First-principles data

compound & space group & system & functional & remark & valence band maximum below the vacuum level [eV] \\
\hline
Na$_{2}$HOBr & P2$_{1}$/m & (010) surface plane, 5.6 Å thick film & r2SCAN+D4 & - & 5.22 \\
CdPb$_{2}$Se$_{2}$Te & P$\bar{3}$m1 & (11$\bar{2}$0) surface plane, 8.6 Å thick film & DFT-r2SCAN & - & 5.12 \\
InGaTe2 & - & Pb substituting for In in a sheet, 1 in 9 & DFT-r2SCAN & doubtful & 4.64 \\
HgK$_{2}$Cl$_{4}$ & C2/m & (010) surface plane, 4.2 Å thick film & DFT-PBEsol & - & 6.99 \\
SbAsO3 & - & neutral As-on-Sb antisite in a sheet, 30-atom cell & MGGAC & doubtful & 6.71 \\
WHfS$_{4}$ & P2$_{1}$ & (100) surface plane, 11.3 Å thick film & HSE03 & - & 5.10 \\
Y$_{2}$Sc$_{2}$CSn$_{2}$ & I4/mmm & (001) surface plane, 15.5 Å thick film & DFT-HSE06 & doubtful: the run may have ended in a false, metastable or unconverged electronic or spin state & 3.30 \\
CuF$_{3}$ & - & two-dimensional structure & DFT-PBEsol & - & 9.27 \\
Hg3Zn2Se2Te3 & Cm & (010) surface, 6.5 Å film & PBEsol+D3(BJ) & - & 5.22 \\
CsO4Br & I41/amd & (001) surface, 11.1 Å film & HSE12s & - & 8.97 \\
In2AsSb & Pmc21 & (110) surface, 11.6 Å film & DFT-PBEsol & - & 4.69 \\
Sn$_{4}$GeS$_{4}$Se$_{6}$ & Cm & two-dimensional structure, 1-layer & rVV10 & - & 6.18 \\
AlSiO$_{3}$ & P$\bar{3}$1m & (10$\bar{1}$0) surface plane, 16.4 Å thick film & HISS & - & 7.22 \\
AuK$_{5}$Cl$_{4}$ & C2/m & (010) surface plane, 8.9 Å thick film & DFT-HSE06 & - & 5.10 \\
BiCaLi & Pnma & (100) surface plane, 7.7 Å thick film & vdW-DF-C09 & - & 3.26 \\
Yb$_{2}$OS$_{2}$ & P2$_{1}$/c & (010) surface plane, 13.4 Å thick film & DFT-r2SCAN & 4f levels left out & 6.04 \\